formula & symmetry & system & theory & remark & isotropic ¹⁴N hyperfine coupling a [MHz] & axial ¹⁴N hyperfine coupling b (A∥ = a + 2b) [MHz] \\
\hline
wurtzite AlN & P63mc & Os on Al's site, charge 0, spin 1/2, about Cs symmetry, nucleus: N with 3 Al at 1.86 to 1.88 Å and 1 Os at 2.00 Å, 2.0 Å from the atom with the most spin & r2SCAN on HSE06 geometries & in a test radical the isotropic part was over 25% off the all-electron value & 4.09 & 3.61 \\